Within r2SCAN, C_i at an asymmetric Σ27 GB in bcc W ((1 $\bar{4}$ 1)/($\bar{1}$1 $\bar{4}$ 5), 35.4°) (MLIP stability rank 70/77 (rank 1 most stable), solute coverage 0.78 atoms/nm²) (remark: not checked against measurements) is found to have a binding energy relative to the solute's most stable bulk W site, negative when bound of -0.25 eV.